DFT results

Ca12MgAg5 (Immm) was studied in r²SCAN, where its shortest Ag–Ag distance equals 2.83 angstrom, its closest Ca–Ag contact distance equals 3.04 angstrom and its closest Ca–Mg contact distance equals 3.60 angstrom.

Cu$_3$(SeO$_3$)$_2$Cl$_2$ (No. 12) was studied in r2SCAN+U+rVV10, where its closest Se–O contact distance equals 1.67 angstrom, its closest Cu–O contact distance equals 1.92 angstrom and its closest Cu–Cl contact distance equals 2.24 angstrom.

Sc$_2$MgGaN (No. 123) was studied in r²SCAN, where its closest Mg–N contact distance equals 2.10 angstrom, its closest Sc–N contact distance equals 2.19 angstrom and its closest Sc–Ga contact distance equals 3.04 angstrom.

Within r2SCAN+rVV10, K$_2$CaUS$_4$ (No. 10) is found to have a closest U–S contact distance of 2.67 angstrom, a closest Ca–S contact distance of 2.83 angstrom and a closest K–S contact distance of 3.12 angstrom.